DFT results

r²SCAN predicts that a neutral platinum antisite on the titanium site in ZrTi<sub>2</sub>Pt<sub>9</sub> [P4/mmm, No. 123] (relative to the pure elements, supercell of 24 atoms) has a formation energy of 3.42 eV.

HSE06 gives ZrIr2Co [C2/m] (remark: doubtful: a missing or small moment may come from starting with too little spin, or none) a density of states within about 0.4 eV of the Fermi level of 0.504 states/eV per atom.

HSE03 predicts that a neutral vacancy on the molybdenum sublattice in VMo<sub>4</sub>Ge<sub>3</sub> [C2/c, No. 15] (supercell of 32 atoms) has a density of states within about 0.4 eV of the Fermi level of 0.512 states/eV per atom.

r2SCAN+D3(BJ)-ATM predicts that a neutral gallium antisite on the aluminum site in InGa<sub>2</sub>AlAs<sub>4</sub> [I-4, No. 82] (relative to the pure elements, supercell of 32 atoms) has a formation energy of 0.34 eV.

r²SCAN gives a neutral strontium antisite on the tin site in Sr<sub>2</sub>Zn<sub>6</sub>Sn<sub>3</sub> [P31m, No. 157] (supercell of 33 atoms) a density of states within about 0.4 eV of the Fermi level of 0.248 states/eV per atom.

r2SCAN+rVV10 predicts that an iodine-on-tellurium substitution (site 1 of 2) in NbMo<sub>3</sub>Se<sub>6</sub>Te<sub>2</sub> [P3m1, No. 156] (1 out of 8) has a substitution energy of 0.80 eV.

r²SCAN predicts that a selenium-on-tellurium substitution (6-fold site) in potassium tritelluride (K<sub>2</sub>Te<sub>3</sub>) [Pnma, No. 62] (1 out of 24) has a substitution energy of 0.06 eV.

r²SCAN gives a neutral Sn-on-Co antisite (10-fold site) in HfCoSn [P-62c] (36-atom cell, from the pure elements) a formation energy of 1.90 eV.

PBEsol gives a Mg<sub>2</sub>ZnO<sub>3</sub>(110) slab [Cmc2<sub>1</sub>, No. 36] (9.8 Å thick film) an ionization potential of 5.96 eV.

LDA gives zinc-blende gallium nitride [F-43m, No. 216] a theoretical widest gap near the Fermi level of 1.728 eV and a theoretical gap between filled and empty levels of 1.728 eV. Experiment gives it a band gap of 3.3 eV (cubic).

r²SCAN predicts that the (11-20) surface of Cr2GaC [R3m] (7.1 Å film) (remark: doubtful) has a work function of 4.15 eV.

PBEsol+D3 gives Hg3CdS2Te2 [Cm] a density of states within about 0.4 eV of the Fermi level of 0.092 states/eV per atom.

HSE12s gives an arsenic-on-selenium substitution (site 1 of 4) in HfSeTe [P3m1, No. 156] (1 out of 16) a density of states within about 0.4 eV of the Fermi level of 0.142 states/eV per atom.

PET-OMAD-S (machine-learned potential) predicts that Zn<sub>2</sub>Al<sub>3</sub> [P-3m1, No. 164] has a lowest optical phonon at the zone centre (negative if imaginary) of 46.17 cm⁻¹.

r2SCAN+rVV10 gives a LuSeO<sub>3</sub>F(100) slab [P2<sub>1</sub>/m, No. 11] (8.5 Å thick film) a theoretical smallest direct gap of 4.637 eV.

PBEsol gives SrWO4 [P2/c] a mean distance from Sr to its 8 nearest neighbours of 2.569 Å.

BEEF-vdW predicts that Ir substituting for Rh in Mg2RhCoSb2 [C2/c] (1 in 4) has a density of states within about 0.4 eV of the Fermi level of 0.516 states/eV per atom, a spin polarisation near the Fermi level of 1.52 %, a net spin moment of the cell of 3.833 μB and a largest spin moment on one atom of 0.874 μB.

r²SCAN predicts that a ruthenium-on-iron substitution in CoFe [P-6m2, No. 187] (1 out of 18) (remark: doubtful) has a net spin moment of the cell of 79.66 μB.

PBEsol predicts that ordered Ba<sub>0.5</sub>Sr<sub>0.5</sub>Cd<sub>2</sub> [F-43m, No. 216] has a formation energy of -0.30 eV/atom.

r²SCAN predicts that a La<sub>2</sub>Zn<sub>3</sub>Al<sub>6</sub>(10-10) slab [P-62m, No. 189] (6.7 Å thick film) has a density of states within about 0.2 eV of the Fermi level of 0.600 states/eV per atom.

HSE06 gives Sc<sub>3</sub>NiC<sub>4</sub> [Immm, No. 71] a theoretical band gap of 0.00 eV. As measured, Sc3NiC4 (Immm) has a band gap of 0 eV (a metal, no gap).

revTPSS predicts that Ti<sub>2</sub>Si [P-62m, No. 189] has a theoretical band gap of 0.00 eV.

HSE06 predicts that a Fe<sub>4</sub>Ge(110) slab [I4/m, No. 87] (13.1 Å thick film) (remark: doubtful) has a work function of 3.73 eV.

r2SCAN+rVV10 predicts that the (010) surface of Sc6Zn5Sn [Cmmm] (7.1 Å film) has a density of states within about 0.2 eV of the Fermi level of 0.908 states/eV per atom.